Calculated properties

| compound | space group | system | theory | remark | energy of substitution [eV] |
|---|---|---|---|---|---|
| La3GeS2 | #164 | substitutional Bi on the Ge site (Bi_{Ge}), 1 of 4 replaced | HSE06 | - | -0.28 |
| ordered Cd0.6Hg0.4Se | #8 | substitutional Sb on the Se site (Sb_{Se}) (site 3 of 5), 1 of 15 replaced | r2SCAN+D3(BJ)-ATM | - | 2.21 |
| ordered AlP0.5As0.5 | #1 | substitutional S on the As site (S_{As}) (site 4 of 4), 1 of 8 replaced | LDA | doubtful: it includes the strain energy of another functional's geometry | -0.13 |
| AlCo4Nb | #216 | substitutional Cd on the Al site (Cd_{Al}), 1 of 4 replaced | PET-OMat-S (machine-learned potential) | - | 1.44 |